{"formula": "OsRb2Cl4F2", "sg": "I4/mmm, No. 139", "xc": "r2SCAN+rVV10", "Bader volume averaged over Rb sites [Å³]": 26.6, "Bader volume averaged over Os sites [Å³]": 13.0, "Bader volume averaged over Cl sites [Å³]": 29.5, "Bader volume averaged over F sites [Å³]": 17.3}